First-principles data

When a Ga atom (bonded to 6 O; to 5 O without the defect; 3.51 Å from the defect) at interstitial H (charge -1; as H on metal; nearest metals Ga at 1.6 Å, Zn at 1.7 Å, Ga at 3.1 Å, Ga at 3.1 Å and Ga at 3.1 Å) in InGaZnO4 in a low-density amorphous state at 5.53 g/cm³ is calculated with HSE06 on r2SCAN geometries (remark: such values missed their lab check; a learned potential made the glass; usually not the lowest form at this charge; the sign means little, as η is near 1), the ⁷¹Ga QCC (C_Q) is -18.6 MHz.

When a Ga atom (bonded to 4 O; 2.93 Å from the defect) at an O vacancy holding one H (charge -1; as H on metal; the missing O was bonded to 2 In and 1 Ga; nearest metals Ga at 1.8 Å, In at 1.8 Å, In at 2.0 Å, Ga at 3.2 Å and Ga at 3.2 Å) in amorphous phase of In-Ga-Zn-O with 1:3:2 cation stoichiometry is calculated with LAK on r2SCAN geometries (remark: such values missed their lab check; a learned potential made the glass; it may ionize in a larger cell; metals trap two of the electrons, and in HSE06 such forms are almost never as stable as charge +1), the ⁷¹Ga QCC (C_Q) is 14.3 MHz.

When a Ga atom (bonded to 6 O; to 5 O without the defect; 3.71 Å from the defect) at an O vacancy (charge 0; the missing O was bonded to 3 Ga; nearest metals Ga at 1.4 Å, Ga at 1.5 Å, Ga at 2.3 Å, Ga at 3.2 Å and Ga at 3.6 Å) in Ga2O3 (amorphous) is calculated with HSE06 on r2SCAN geometries (remark: such values missed their lab check; a learned potential made the glass), the ⁷¹Ga QCC (C_Q) is 17.9 MHz.

We ran r2SCAN with semicore states on a Ga atom (bonded to 4 O at 1.83 to 1.91 Å) in amorphous gallium zinc oxide with an atomic Ga:Zn ratio of 2:1 (defect-free, quenched sample 1) (remark: such values missed their lab check; a learned potential made the glass) and found that its ⁷¹Ga QCC (C_Q) is -10.6 MHz.

When a Ga atom (bonded to 5 O; 3.64 Å from the defect) at an O vacancy holding one H (charge -1; as H on metal; the missing O was bonded to 3 Ga; nearest metals Ga at 1.8 Å, Ga at 2.2 Å, Ga at 2.4 Å, Ga at 2.8 Å and Zn at 3.2 Å) in amorphous phase of In-Ga-Zn-O with 1:4:1 cation stoichiometry is calculated with LAK on r2SCAN geometries (remark: such values missed their lab check; a learned potential made the glass; it may ionize in a larger cell; metals trap two of the electrons, and in HSE06 such forms are almost never as stable as charge +1), the ⁷¹Ga QCC (C_Q) is 7.0 MHz.

We ran HSE06 on r2SCAN geometries on a Ga atom (bonded to 4 O; 3.49 Å from the defect) at interstitial H (charge +1; as a hydroxyl; nearest metals In at 2.6 Å, In at 2.7 Å, Zn at 2.9 Å, In at 3.2 Å and In at 3.3 Å) in amorphous In-Ga-Zn oxide (In:Ga:Zn = 4:2:3) (remark: such values missed their lab check; a learned potential made the glass) and found that its ⁷¹Ga QCC (C_Q) is 17.3 MHz.

When a Ga atom (bonded to 5 O at 1.86 to 2.01 Å) in amorphous indium gallium oxide with an atomic In:Ga ratio of 1:1 (defect-free, quenched sample 2) is calculated with DFT-r2SCAN (remark: such values missed their lab check; a learned potential made the glass), the ⁷¹Ga QCC (C_Q) is 9.3 MHz and the quadrupolar asymmetry is 0.53.

When a Ga atom (bonded to 5 O at 1.87 to 2.09 Å) in amorphous In-Ga-Zn oxide (In:Ga:Zn = 2:2:1) (defect-free, quenched sample 3) is calculated with DFT-r2SCAN (remark: such values missed their lab check; a learned potential made the glass), the ⁷¹Ga QCC (C_Q) is -20.0 MHz and the quadrupolar asymmetry is 0.10.